First-principles data

Calculations on As₂W [C2/m] (-1% biaxial strain in the (001) plane) with DFT (r2SCAN) yield a longest As–X distance (X = first-shell neighbor) of 2.938 Å and a strain perpendicular to the (001) plane of 0.636 %.
Calculations on AsAuCs₂ [Cmcm] (at 4 GPa) with DFT (r2SCAN) yield a longest As–X distance (X = first-shell neighbor) of 2.485 Å and a volume change of -14.46 %.